{"compound": "ordered In0.5Al0.5N", "space_group": "I-42d, #122", "system": "(110) surface, 10.0 Å thick", "method": "rev-vdW-DF2", "ionization potential [eV]": 5.5}
{"compound": "ordered In0.75Ga0.25Te", "space_group": "I-42m, #121", "system": "Al on the Ga site, substituted fraction x = 1/4", "method": "GGA-PBEsol", "substitution energy [eV]": -0.3}
{"compound": "GeCSi6", "space_group": "Pm", "method": "revTPSS", "DOS near EF (about ±0.4 eV) [states/eV per atom]": 0.101}
{"compound": "Bi2OS2", "system": "Sn on the Bi site (4-fold site) in a sheet, substituted fraction x = 1/8", "method": "GGA-PBEsol", "remark": "doubtful", "workfunction [eV]": 4.7}
{"compound": "B6NP5", "system": "freestanding sheet", "method": "r2SCANh", "CBM depth below vacuum [eV]": 3.6}
{"compound": "1T-nickel ditelluride", "space_group": "P-3m1, #164", "system": "(10-10) surface, 13.3 Å thick", "method": "r2SCAN+rVV10", "DOS near EF (about ±0.2 eV) [states/eV per atom]": 0.494}
{"compound": "BiCl12Y3", "space_group": "Im-3m, #229", "method": "PET-MAD-S 1.6 (machine-learned potential)", "remark": "doubtful: the cell and its end members may not have kept one structure", "enthalpy of mixing ΔH_mix from the Pm-3m end members BiCl3 and YCl3 [meV atom⁻¹]": 3.636}
{"compound": "ZnHgTe2", "space_group": "P-4m2", "method": "PBE+D4", "volume per atom [A^3/atom]": 31}
{"compound": "calcium hydride (CaH2)", "space_group": "Fm-3m, #225", "system": "(110) surface, 22.8 Å thick", "method": "HSE", "calculated minimum direct band gap [eV]": 1.291}
{"compound": "Si2TaY", "space_group": "Pmc2_1, #26", "method": "r²SCAN", "DOS near EF (about ±0.2 eV) [states/eV per atom]": 0.243}
{"compound": "PdSi2Ti", "space_group": "Pmn2_1, #31", "system": "(010) surface, 17.2 Å thick", "method": "r²SCAN", "workfunction [eV]": 4.6}
{"compound": "L12 Ir3Sc", "system": "(111) surface, 6.7 Å thick", "method": "GGA-PBEsol", "DOS near EF (about ±0.2 eV) [states/eV per atom]": 0.976}
{"compound": "AlBN2", "space_group": "R3m, #160", "system": "neutral N monovacancy (next to 1 B), vs. pure elements, 28 atoms/cell", "method": "GGA-PBE", "formation enthalpy [eV]": 4.3}
{"compound": "IrCoGeSi", "space_group": "P21", "system": "(100) surface, 9.3 Å film", "method": "DFT-LDA", "remark": "doubtful: it includes the strain energy of another functional's geometry", "specific surface energy [J/m²]": 2.2}
{"compound": "Al2Cu", "space_group": "P2/m", "method": "PET-OMat-S (machine-learned potential)", "enthalpy of formation [eV/atom]": -0.1, "experiment": "Al2Cu (θ, I4/mcm): formation enthalpy = -40.2 kJ/mol"}
{"compound": "CaCdF4", "space_group": "Pmmn, #59", "method": "PET-MAD-S 1.6+D3(BJ) (machine-learned potential)", "volume per atom [A^3/atom]": 13}